DFT results

Zr2Ru3NiSiGe2 (Pm) by PET-OMat-S (machine-learned potential) → Debye temperature from elastic constants 376.9 K